Calculated properties

r2SCAN+rVV10 predicts that Rb3NaAg2Bi2 in No. 6 has a shortest Ag–Bi bond length of 2.77 Å, a shortest Na–Bi bond length of 3.52 Å, a shortest Rb–Bi bond length of 3.57 Å, a shortest Rb–Na bond length of 3.67 Å and a closest Rb–Rb contact distance of 3.78 Å.
r2SCAN meta-GGA gives LaYRu2Zn in No. 44 a closest Ru–Ru contact distance of 2.62 Å, a shortest Ru–Zn bond length of 2.66 Å, a shortest La–Ru bond length of 2.80 Å and a shortest Y–Ru bond length of 2.94 Å.